crystal; symmetry; case; theory; remark; result
Li/Hf co-substituted AlN in the layered hexagonal phase, kept flat, with cation-site fractions of 8.33% and 16.7%, respectively; -; stress-free, one quasi-random Al36Hf8Li4N48 cell; r2SCAN+rVV10; -; "effective coordination of N atoms 4.5; mean bond length at N sites 1.985 Å"
O(ads) on Rh(211) predosed with C to 5.6 atoms per nm²; -; 1.07 nm² cell; rev-vdW-DF2; "the surface itself rearranges; the layer has a lower arrangement that the search missed"; shortest interfacial O–Rh bond, adsorbate O to surface Rh 1.99 Å
bixbyite In2O3; -; In-site Ti adjacent to In-site Mg (Ti_{In}–Mg_{In}), charge 0, on the In site with 6 O at 2.18 Å and the In site with 6 O at 2.13 to 2.23 Å, atom: Ti with 6 O at 1.90 to 2.16 Å, part of the defect; r2SCAN meta-GGA; -; QTAIM atomic charge of Ti in the ground state 2.30 e
amorphous phase of In-Ga-Zn-O with 1:3:6 cation stoichiometry; -; "Zn atom (bonded to 4 O; 3.85 Å from the defect) at interstitial H (charge +1; as a hydroxyl; nearest metals Zn at 2.5 Å, Zn at 2.5 Å, Zn at 2.6 Å, Ga at 3.1 Å and In at 3.6 Å)"; HSE06 on r2SCAN geometries; "such values missed their lab check; a learned potential made the glass; includes a lasting rearrangement of the glass"; ⁶⁷Zn quadrupolar coupling constant C_Q 22.1 MHz
transition state of the gas-phase protolysis MoH2(EtCp)2 + HCl → MoH(EtCp)2Cl + H2; -; singlet path; ωB97X-D3(BJ); -; "magnitude of the imaginary wavenumber 645 cm⁻¹; Mo–H bond length (additional bond between the reactants) 2.39 Å; Mo–H Mayer BO (additional inter-reactant bond) 0.16; sum of Hirshfeld atomic charges Σq over the fragment from reactant 1 0.56 e"
GaN(0001) with every outermost Ga singly capped (OH:H2O = 3:1), following OH → Cl ligand exchange at 5.7 nm⁻²; -; removal of one surface atom as GaCl3(g), 1.05 nm² cell; HSE06//r2SCAN+rVV10; "not checked against measurements; a rebuilt layer, which a real surface needn't reach; an upper bound; the polar slab has an unscreened field; the starting surface has a lower form"; energy of removal at the most favourable site found, using surface ligands where any are needed 5.32 eV
wurtzite AlN; -; Al-site Si adjacent to Al-site Hf (Si_{Al}–Hf_{Al}), charge -1, spin 1/2, about Cs symmetry, nucleus: Al with 4 N at 1.86 to 1.89 Å, 3.36 Å from the atom with the most spin, mean of 2 alike; r2SCAN on HSE06 geometries; -; "²⁷Al quadrupolar coupling constant -2.01 MHz; net spin within the atom's Voronoi cell 0.008 electrons"
(100)-(2×1) Si0.5Ge0.5 with one F on each dimer atom; -; "etch step F2(g) → F (on a further Ge) + F (on a further Si), with the surface's Si-Ge and Ge-F parted, and Ge-F formed (the first reaction of F2 near the Si-Si back bond of (*Si)SiF3; once the site has reacted with 2 F2), near the site: one Si atom starts bonded to Si at 2.34, Si at 2.36, Si at 2.38, Ge at 2.40 Å, 1.22 nm² cell"; r2SCAN+rVV10; "one random arrangement of the alloy; the saddle may be that of another motion"; "zero-point correction to the activation barrier from the adsorbed state -0.01 eV; ZPE correction to the transition-state energy (vs. separated reactants) 0.01 eV"
non-crystalline In-Ga oxide of metal composition In:Ga = 1:2; -; "O atom (bonded to 2 Ga; 1.63 Å from the defect) at interstitial H (charge +1; as a hydroxyl; nearest metals Ga at 2.2 Å, Ga at 2.4 Å, Ga at 2.7 Å, Ga at 2.7 Å and Ga at 2.8 Å)"; HSE06 on r2SCAN geometries; "such values missed their lab check; a learned potential made the glass; includes a lasting rearrangement of the glass"; NQCC C_Q for ¹⁷O -5.63 MHz
tetragonal SrTiO3; I4/mcm; Os on Ti's site, charge +2, spin 1, about C1 symmetry, nucleus: Os with 6 O at 1.87 to 1.96 Å, part of the defect and with the most spin; HSE06 hybrid DFT; "transition-metal guests' couplings missed their lab check; much of the isotropic part may be the PAW potential's error; the PAW potential made test molecules' isotropic parts too large; some of the distortion may be the host's own; the orbital term is left out, and may be large; the isotropic part lacks core polarization; in a test radical the isotropic part was over 25% off the all-electron value"; "¹⁸⁹Os A-tensor principal component of least magnitude -247 MHz; intermediate-magnitude principal value of the ¹⁸⁹Os hyperfine tensor -361 MHz; principal ¹⁸⁹Os hyperfine coupling constant of largest magnitude -361 MHz"
AuAl2; Fm-3m; Au-site Nb (Nb_{Au}); r2SCAN meta-GGA; -; "Bader charge on Nb -1.00 e; Nb magnetic moment 0 μ_B; defect relaxation volume 5.9 Å^3; nearest Nb–Al separation 2.64 Å"
SiH3CH3 on CoSi(100) with mixed Co/Si termination and an iPr-dad precoverage of 0.6 per nm²; -; 1.56 nm² cell, iPr-dad: 1,4-diisopropyl-1,4-diazabutadiene; rev-vdW-DF2; "an adsorbed state may be short-lived; it may split as it lands"; "Bader net charge Q_ads -0.07 e; ΔΦ (after minus before adsorption) 0.03 eV; maximum harmonic vibrational wavenumber of the adsorbate 3014 cm⁻¹"